We ran TASK on PbZrO3 (#167) and found that its strong-absorption onset (α = 10 μm⁻¹) is 4.549 eV, its reflectivity at 589 nm is 15.42 %, its 589 nm refractive index is 2.293, its imaginary part of the refractive index at 589 nm is 0.000, its 193 nm refractive index is 2.901 and its imaginary part of the refractive index at 193 nm is 1.496. Measurements on PbZrO3 (Pbam) find a refractive index of 2.16 (at 589 nm, least principal value).
When a nitrogen substitutional on selenium (N_Se) (site 5 of 7) in W3ReSSe7 (#6) (x_N = 7.14%) is calculated with rVV10 (remark: doubtful), the total spin magnetic moment of the cell is 0.000 Bohr magnetons.
When a nitrogen substitutional on oxygen (N_O) in Ag3CuO2 (#166) (1 out of 8) is calculated with PBEsol+D3(BJ), the calculated HOMO-LUMO gap is 0.000 eV.
When the (100) surface of HfNi8 (I4/mmm) (7.6 Å film) is calculated with vdW-DF-C09 (remark: doubtful: it includes the strain energy of another functional's geometry), the surface energy σ is 3.3 J/m^2.